Mg2CdSeS2 [Cmc21, No. 36] by r2SCAN+rVV10 -> shear modulus G 18 GPa, Young's modulus E 48 GPa
Nb2CP [P63/mmc] by DFT (r2SCAN) -> shear modulus G 148 GPa, Young's modulus E 366 GPa
Ca2In2O5 [Pnma, No. 62] by DFT (r2SCAN) -> shear modulus G 46 GPa, Young's modulus E 122 GPa
Sr6Bi3O [Cmc21, No. 36] by r2SCAN+rVV10 -> shear modulus G 11 GPa, Young's modulus E 29 GPa
Na2InTi(PO4)3 [Cc] by DFT (r2SCAN) -> shear modulus G 47 GPa, Young's modulus E 123 GPa
BaSnP [P4/nmm, No. 129] by DFT (r2SCAN) -> shear modulus G 14 GPa, Young's modulus E 38 GPa
ZnCl2 [I-42d] by DFT (r2SCAN) -> shear modulus G 7 GPa, Young's modulus E 17 GPa
Zr2Mn3Ir [P63/mmc] by DFT (r2SCAN) -> shear modulus G 77 GPa, Young's modulus E 190 GPa
Ag2CdSiSeS3 [Cm, No. 8] by DFT (r2SCAN) -> shear modulus G 16 GPa, Young's modulus E 45 GPa
BiCdO3 [R3, No. 146] by DFT (r2SCAN) -> shear modulus G 38 GPa, Young's modulus E 104 GPa
MnFe6Ga6 [Immm, No. 71] by DFT (r2SCAN) -> shear modulus G 69 GPa, Young's modulus E 177 GPa
InGa2AlO6 [Cm, No. 8] by DFT (r2SCAN) -> shear modulus G 71 GPa, Young's modulus E 186 GPa
BiPdSe [P213, No. 198] by DFT (PBEsol) -> shear modulus G 31 GPa, Young's modulus E 84 GPa
rosiaite-type MnSb2O6 by r2SCAN+U -> shear modulus G 60 GPa, Young's modulus E 156 GPa
KCdGeAs2 [P-1, No. 2] by r2SCAN+rVV10 -> shear modulus G 18 GPa, Young's modulus E 46 GPa
GeSi7O16 [P3121] by DFT (r2SCAN) -> shear modulus G 41 GPa, Young's modulus E 92 GPa
La2B8O15 [P2/c, No. 13] by DFT (r2SCAN) -> shear modulus G 124 GPa, Young's modulus E 304 GPa
ilmenite-type ZnSnO3 [R-3, No. 148] by DFT (r2SCAN) -> shear modulus G 48 GPa, Young's modulus E 131 GPa
Mg3CdSe4 [Pmn21, No. 31] by r2SCAN+rVV10 -> shear modulus G 16 GPa, Young's modulus E 43 GPa
tetragonal spinel CdMn2O4 by r2SCAN+U -> shear modulus G 39 GPa, Young's modulus E 106 GPa
Ba3Nb2S7 [I4/mmm, No. 139] by DFT (r2SCAN) -> shear modulus G 37 GPa, Young's modulus E 95 GPa
NiZr2N2 [I4/mmm, No. 139] by DFT (r2SCAN) -> shear modulus G 139 GPa, Young's modulus E 349 GPa
MnB4 [Pnnm, No. 58] by DFT (r2SCAN) -> shear modulus G 263 GPa, Young's modulus E 602 GPa
Ta2V2AuC3 [P63/mmc] by DFT (r2SCAN) -> shear modulus G 100 GPa, Young's modulus E 261 GPa
LaHg2 [P6/mmm, No. 191] by r2SCAN+D4 -> shear modulus G 26 GPa, Young's modulus E 68 GPa
Ho2GaSe [Cmcm, No. 63] by DFT (r2SCAN) -> shear modulus G 53 GPa, Young's modulus E 130 GPa
LiSrGa4 [P-6m2, No. 187] by DFT (r2SCAN) -> shear modulus G 28 GPa, Young's modulus E 71 GPa
Sr4V4O11 [Pm, No. 6] by DFT (r2SCAN) -> shear modulus G 84 GPa, Young's modulus E 211 GPa
GaAl3N4 [Pm, No. 6] by DFT (r2SCAN) -> shear modulus G 127 GPa, Young's modulus E 317 GPa
Na3CuO2 [P42/mnm, No. 136] by DFT (r2SCAN) -> shear modulus G 17 GPa, Young's modulus E 46 GPa
WC-type ZrSe [P-6m2, No. 187] by DFT (r2SCAN) -> shear modulus G 77 GPa, Young's modulus E 193 GPa
LaNbSi3 [P63/mmc] by DFT (r2SCAN) -> shear modulus G 80 GPa, Young's modulus E 196 GPa